Simulation summary

α-ruthenium triiodide (R-3) was studied in r2SCAN+rVV10, where its magnetisation equals 0.089 T and its spin polarisation at Fermi level equals -98 %.
Sc6MoSb2 (P-62m) was studied in DFT (r2SCAN), where its interband ε2 (3 eV) equals 15 and its interband ε2 (5 eV) equals 7.2.
Within r2SCAN+rVV10, Sr2CaPbS4 (P2/m) is found to have an energy above hull of 25 meV/atom, a cohesive energy of 4.70 eV/atom, a density of 4.40 g/cm³ and a formation energy with spin-orbit coupling of -1.982 eV/atom.
Within DFT (r2SCAN), the barium palladium gallium antimonide Ba2Pd4GaSb3 (P-4m2) is found to have a nearest neighbours (Pd–Ga) of 2.67 Å, a nearest neighbours (Pd–Sb) of 2.67 Å and a nearest neighbours (Ba–Pd) of 3.56 Å.
Within DFT (r2SCAN), intermetallic Mg2Cu9In (R-3m) is found to have an interband ε2 (3 eV) of 8.2 and an interband ε2 (5 eV) of 4.8.
CuNiRhO4 (Imma) was studied in r2SCAN+U, where its volume equals 10.5 Å³ per atom.
Within DFT (r2SCAN), the scandium gold silicide Sc2AuSi3 (Fmmm) (remark: metallic, and in good metals electrons carry most of the heat) is found to have a bulk over shear modulus of 2.04, a longitudinal sound speed of 5.69 km/s, a transverse sound speed of 3.10 km/s, a mean sound speed of 3.46 km/s, a Debye temperature of 395 K and a minimum lattice thermal conductivity of 0.97 W/(m K).
Within DFT (r2SCAN), MgCl2·10H2O (C2/m) is found to have a r2SCAN gap without the coupling of 5.66 eV.
intermetallic La3Ag3Bi4 (I-43d) was studied in r2SCAN with spin–orbit coupling, where its r2SCAN gap with the coupling equals 0.41 eV.
the tantalum nickel boride TaNiB3 (Cmcm) was studied in DFT (r2SCAN), where its mean Bader charge (Ta) equals 1.61 e, its mean Bader charge (Ni) equals 0.25 e and its mean Bader charge (B) equals -0.62 e.
Within DFT (r2SCAN), ordered LaGe0.5Si1.5 (Imm2) is found to have an energy of formation of -0.71 eV per atom.
Within DFT (r2SCAN), the titanium tantalum phosphide Ti2TaP2 (P4/mbm) is found to have a colour CIELAB (L*) of 76, a colour CIELAB (a*) of 3, a colour CIELAB (b*) of 4 and a colour CIELAB (C*) of 5.